First-principles data

formula & space group & case & method & remark & result \\
\hline
B substitution for Si at the (114)[1-10] symmetric tilt GB in C11b-type WSi2 & - & one solute atom per 0.82 nm² & RPBE & not checked against measurements & solute-induced change in the work of separation per solute atom in the Rice-Wang model, lowest-energy site on either fracture surface (negative = embrittling) 0.22 eV \\
CH3F adsorbed on bare TiN(100) & - & coverage 0.86 per nm², intact & vdW-DF2 & the same calculation in r2SCAN+rVV10 missed its lab check; the program warned about an electronic state & E_ads (negative for stable adsorption) -0.41 eV \\
hexagonal La2O3 & - & V_O defect, charge +1, spin 1/2, on the O site with 6 La at a mean 2.73 Å, about D3d symmetry, nucleus: O with 4 La at 2.30 to 2.45 Å, 2.3 Å from the atom with the most spin, mean of 6 alike & DD-PBE0 on HSE06 geometries & - & isotropic part of the ¹⁷O hyperfine tensor -4.23 MHz; oxygen-17 anisotropic hyperfine constant b, defined by A∥ = a + 2b -0.64 MHz; ¹⁷O quadrupole coupling constant -0.50 MHz; atomic spin population (Voronoi partitioning) 0.005 electrons \\
InGaZnO4 with an amorphous structure & - & Ga atom (bonded to 4 O; 3.71 Å from the defect) at an O vacancy holding one H (charge +1; as H on metal; the missing O was bonded to 3 In and 1 Ga; nearest metals Ga at 1.9 Å, In at 2.2 Å, In at 2.4 Å, In at 2.6 Å and Ga at 3.6 Å) & r2SCAN & not checked against measurements; a learned potential made the glass; without the cell's charged background, about 0.2 eV higher per unit of positive charge; with the core hole its sign may differ & initial-state Ga 1s binding energy relative to the average for gallium in the defect-free film 0.29 eV; change in the atom's initial-state Ga 1s binding energy on introducing the defect 0.12 eV \\
amorphous AlN & - & one Ar atom, at one cell's bottleneck, in a ring of 5 Al and 5 N atoms, centred 1.44 Å from the nearest atom of the undisturbed glass, closest contact Ar to Al 2.21 Å, at the transition state & r2SCAN+rVV10 & a learned potential made the glass; bonds of the glass change; a lower path may be missing & harmonic wavenumber ν̃ of the highest-frequency guest mode in a rigid glass matrix 390 cm^-1; rigid-host harmonic frequency ω of guest mode 2 (in descending order of frequency) 190 cm^-1 \\
c-Si & - & B_Si–Zn_Si, net spin 0 μB at charge -1 and 1 μB at charge -2 & HSE06 & the pair isn't bound at some charges; such energies were too low in their lab check & vertical optical transition energy for electron ionization at q = -2 0.57 eV; vertical optical emission energy, defect to valence band, charge -2 before capture 0.57 eV; vertical photoionization energy for hole emission from charge state -1 1.10 eV \\
bare (001) surface of the monoclinic polymorph of HfO2 & - & ordered monolayer of the carboxylic acid C12H24O2 (R-COOH → RCOO* + H*, R = undecyl, H* on a surface anion), 2.53 molecules per nm², 2 per cell & BEEF-vdW on rev-vdW-DF2 geometries & this kind of calculation missed its lab check; such changes were mostly too negative; includes a rearrangement of the surface & surface-dipole contribution to the work function change on coating (vacuum-level step, no band bending) -1.67 eV \\
one In atom on free-standing pristine monolayer 1H-MoTe2 & - & at the transition state for passing through & r2SCAN+rVV10 & - & distortion energy of the sheet 4.01 eV \\
breaking of the silicon-silicon bond in SiHF2-SiH3 (a molecular model of silicon) by the F⁻ ion in water & - & 3 further explicit waters, etchant at 1 mol/L, associative path & ωB97M-V/C-PCM//B3LYP-D4 & this method missed its lab check; in ωB97M-V/SMD it lies below a neighboring minimum, so is no barrier from that side & Gibbs free energy change at 25 °C from the separated reactants to transition state 4 (in which 2 H transfers occur) 18.5 kJ/mol \\
gas-phase dissociation SnH2(NCMe) → SnH2 + MeCN & - & NCMe: acetonitrile & r2SCAN-D4//ωB97X-D3(BJ) & not checked against measurements & 0 K bond dissociation energy 0.68 eV \\
CH2CCH* dissociation to CHCCH* + H* at the (110) surface of molybdenum & - & - & rev-vdW-DF2 & this method missed its lab check & energy barrier for the surface reaction from the adsorbed initial state 0.69 eV \\
interstitial H in amorphous Ga-Zn oxide (Ga:Zn = 1:2) & - & mean over sites & HSE06 & a learned potential made the glass; not checked against measurements; leaves out levels buried in the valence band, so may be too shallow; some of its traps are shallow in r2SCAN, and may ionise in a larger cell & filled Kohn-Sham defect level relative to the conduction band minimum (charge -1, as a hydroxyl beside two trapped electrons) -1.18 eV \\
CuAl2 & I4/mcm, #140 & Hf_Cu defect & r2SCAN & - & atomic magnetic moment of hafnium 0.0 μB; relaxation volume 19.2 Å^3; minimum Hf-Cu distance 2.58 angstrom; minimum Hf-Al distance 2.64 angstrom \\
OH-terminated α-cristobalite SiO2(101), 4.9 single SiOH/nm² & - & reaction W(CO)6 → W(CO)5* + CO (neutral ligand's displacement), 1.63 nm² cell & transition-state theory on r2SCAN+rVV10 & not checked against measurements & log₁₀ of the rate of crossing the barrier from the gas, per free site, in s⁻¹, at p = 1 Torr and T = 100 °C -13.0; log₁₀ of the rate of crossing the barrier from the gas, per free site, in s⁻¹, at p = 1 Torr and T = 200 °C -10.1; log₁₀ of the rate of crossing the barrier from the gas, per free site, in s⁻¹, at p = 1 Torr and T = 300 °C -8.1; log₁₀ of the rate of crossing the barrier from the gas, per free site, in s⁻¹, at p = 1 Torr and T = 400 °C -6.7; log10 k (s⁻¹) for barrier crossing from the adsorbed state, 100 °C -7.6; log10 k (s⁻¹) for barrier crossing from the adsorbed state, 200 °C -3.2 \\
free pair of neutral helium and lanthanum atoms & - & lowest electronic state found, head-on collision, by centre-of-mass energy & scalar-relativistic r2SCAN & not checked against measurements; r2SCAN's free La atom has a configuration that isn't the lowest in CCSD(T) & distance of closest approach at 1 eV 1.894 angstrom; distance of closest approach at 3 eV 1.615 angstrom; distance of closest approach at 10 eV 1.292 angstrom; distance of closest approach at 30 eV 0.989 angstrom; distance of closest approach at 100 eV 0.706 angstrom \\
gaseous (hexafluoroacetylacetonato)(vinyltrimethylsilane)copper (Cu(hfac)(vtms)) & - & O atom (bonded to C and Cu; one of 2 alike), isolated molecule & HSE06 ΔSCF on r2SCAN+rVV10 geometries & its lab check passed, but lacked some of these elements & binding energy Eb of the oxygen 1s level with respect to the vacuum level on a scale anchored to one measured peak 538.04 eV; O 1s binding energy shift relative to O bonded to 2 H in gas-phase H2O -1.86 eV \\
the gas-phase reaction Ru(cymene) + Si(OH)(NH2)3 → RuH(OSi(NH2)3)(cymene) & - & second reactant: a molecular model of a silanol on nitride; surface modeled: silicon nitride; cymene: p-cymene & ωB97M-V//ωB97X-D3(BJ) (ωB97X-V for some structures) & another of the model's groups binds in the highest saddle, which may lie too low & κ_Eck at 100 °C for the highest TS along the path on the singlet PES 1; κ_Eck at 200 °C for the highest TS along the path on the singlet PES 1; κ_Eck at 300 °C for the highest TS along the path on the singlet PES 1; κ_Eck at 400 °C for the highest TS along the path on the singlet PES 1 \\
oxygen vacancy (V_O) in amorphous indium gallium zinc oxide with In:Ga:Zn = 2:1:2 & - & 161-atom sample no. 5 & HISS + transition-state theory with r2SCAN prefactors & a learned potential made the glass; not checked against measurements; corrected for the glass's own relaxation & log₁₀ D_eff (cm² s⁻¹) at 100 °C, accounting for trapping in charge state 0, with the Fermi level at the conduction-band minimum -24.1; log₁₀ D_eff (cm² s⁻¹) at 200 °C, accounting for trapping in charge state 0, with the Fermi level at the conduction-band minimum -19.4; log₁₀ D_eff (cm² s⁻¹) at 300 °C, accounting for trapping in charge state 0, with the Fermi level at the conduction-band minimum -16.3; log₁₀ D_eff (cm² s⁻¹) at 400 °C, accounting for trapping in charge state 0, with the Fermi level at the conduction-band minimum -14.1 \\
amorphous Si3N4 film surface with NH2 and NH site densities of 4.3 and 4.3 nm⁻², respectively & - & tricarbonyl(2,3-dimethylbutadiene)ruthenium adsorbed on a full inhibitor layer of acetic acid (bound by AcOH + NH2* → C2H3O2* + NH3; 4.3 per nm²), 1.16 nm² cell & r2SCAN+rVV10 & one patch of a glass that a learned potential made; the slab has a lower form & shortest oxygen–hydrogen distance, from the molecule to the surface 2.27 angstrom; h(Ru) of the precursor above the uppermost heavy atom of the unperturbed layer 1.7 angstrom; net Bader charge of the adsorbed molecule -0.01 e \\
Li2AuBi & F-43m, #216 & r2SCAN structure & r2SCAN + Boltzmann transport with a constant relaxation time & this method missed its lab check on Hall coefficients for a constant mean free path; the lattice has imaginary phonons at 295 K in one or more functionals & normal Hall coefficient at 295 K (low field, negative for n-type conduction) -8.99 ×10⁻¹⁰ m³/C \\
vapor-phase elimination of atomic H from CH3CHF2 to give CHF2CH2 & - & parent molecule: 1,1-difluoroethane & CCSD(T)//ωB97X-D3(BJ) & not checked against measurements & 0 K bond dissociation energy 4.45 eV \\
cyclo[C(CH2CH3)CH2CH2CHCHCH](ads) on Ru(10-15) & - & - & RPBE//rev-vdW-DF2 & the same calculation in rev-vdW-DF2 missed its lab check & adsorption energy (negative values indicate binding) -1.40 eV; formation energy (reference species: CH4(g), H2(g)) 7.30 eV \\
amorphous SiO2 with one OH group per six Si atoms (Si36O75H6 model) & - & one Kr atom & transition-state theory on rev-vdW-DF2 on r2SCAN+rVV10 geometries & not checked against measurements; the glass is a bond-switching model; uncertain by an order of magnitude or more; a real film may be far more permeable & decadic logarithm of the gas permeability coefficient in mol/(m s Pa), low-concentration limit, 200 °C, median of 5 model cells -29.5; decadic logarithm of the gas permeability coefficient in mol/(m s Pa), low-concentration limit, 400 °C, median of 5 model cells -25.0 \\
free pair of neutral silicon and lead atoms & - & lowest electronic state found, head-on collision, by centre-of-mass energy & scalar-relativistic CCSD(T) & not checked against measurements & distance of closest approach at 300 eV 0.837 angstrom \\
V_O near the a-Al2O3/a-SiO2 interface & - & 0.5 Å into the amorphous SiO2 from interface 1, at a site bonded to 1 Al + 1 Si & HISS & one site in one model; a metastable level in HSE06; the same calculation in HSE06 missed its lab check & Fermi level above the amorphous Al2O3 VBM at which charge states +2 and +1 have equal formation energy 3.39 eV; Fermi level above the amorphous Al2O3 VBM at which charge states +1 and 0 have equal formation energy 2.13 eV \\
free-standing (111) slab of polar orthorhombic (Pca21) ZrO2 with 5 cation layers & - & polar axis c, at +3% biaxial strain, with 1 × (OH⁻ added on the positive face and H⁺ added on the negative face) per 49 Å² cell & r2SCAN+rVV10 & not checked against measurements & layer-averaged bond length for cation layer 1 (layer 1 at the positive polar face) 2.136 angstrom; layer-averaged bond length for cation layer 2 (layer 1 at the positive polar face) 2.154 angstrom; layer-averaged bond length for cation layer 3 (layer 1 at the positive polar face) 2.159 angstrom; layer-averaged bond length for cation layer 4 (layer 1 at the positive polar face) 2.158 angstrom; layer-averaged bond length for cation layer 5 (layer 1 at the positive polar face) 2.133 angstrom \\
Mo3Si & Pm-3n, #223 & bound F–vacancy pair, with the vacancy on the Mo site, & r2SCAN & not checked against measurements & log₁₀ cv for 50% F trapping at 100 °C (cv in vacancies per host atom) -45.5; log₁₀ cv for 50% F trapping at 400 °C (cv in vacancies per host atom) -25.4; log₁₀ cv for 50% F trapping at 800 °C (cv in vacancies per host atom) -16.1 \\
oxidative attack of HO2⁻ on the Ge–H bond of the germanium model cluster Ge(GeH3)(OH)2-H in water & - & 3 further explicit waters, etchant at 1 mol/L, multistep oxidation & ωB97M-V/SMD//B3LYP-D4 & this method missed its lab check; probably too high, as this functional overestimates saddles with a long O-O bond; ωB97M-V's barriers for Ge and SiGe are far above those from measured etch rates & Gibbs free energy barrier at 25 °C (largest rise from the reactants or any preceding minimum) 106.5 kJ/mol; log10(k_Eyring/s⁻¹) per bond at 25 °C with 1 mol/L etchant -5.9; log10 of the bimolecular Eyring rate constant per bond (L mol⁻¹ s⁻¹, 25 °C, dilute limit) -5.9 \\
free-standing (110) slab of polar orthorhombic (Pca21) Hf0.5Zr0.5O2 with 10 cation layers & - & polar axis c, Hf and Zr in alternate planes, bare & LDA on r2SCAN+rVV10 geometries & not checked against measurements & E_surf (mean of both faces) 1.8 J m⁻²; relative energy ΔE referenced to monoclinic P21/c bulk 454.4 meV per cation; ΔE_bulk of the parent phase relative to the m-phase (P21/c) 43.9 meV per cation; abs. face-to-face vacuum-level offset 0.01 eV \\
amorphous indium gallium oxide with an atomic In:Ga ratio of 2:1 & - & Ga atom (with a share of the trapped electrons; neighbours O at 1.86, 1.89 and 1.90 Å; nearest metal In at 2.64 Å; 2.92 Å from the defect) at an O vacancy holding one H (charge -1; as H on metal; the missing O was bonded to 2 In and 1 Ga; nearest metals In at 1.8 Å, In at 2.2 Å, Ga at 2.9 Å, Ga at 3.2 Å and Ga at 3.2 Å) & HSE06 on r2SCAN geometries & such values missed their lab check; a learned potential made the glass; it may ionize in a larger cell; metals trap two of the electrons, and in HSE06 such forms are almost never as stable as charge +1 & ⁷¹Ga quadrupole coupling constant (C_Q) -9.3 MHz; EFG asymmetry parameter η 0.51 \\
4H-SiC & P6_3mc, #186 & Ta_i defect, net spin 0 μB at charge +1 and 1 μB at charge 0 & HISS & a lower electronic state was found; such barriers missed their lab check, and real ones can be far lower & nonradiative hole capture barrier in the Marcus approximation, charge state 0 before capture 2.35 eV \\
the gas-phase reaction Ru(C6H6) + C6H5OH → RuH(OC6H5)(C6H6) & - & second reactant: a molecular model of a phenolic hydroxyl; surface modeled: an oxidised carbon mask, or a resist & r2SCAN-D4//ωB97X-D3(BJ) (ωB97X-V for some structures) & not checked against measurements & ΔH_rxn at 298 K -205.6 kJ/mol \\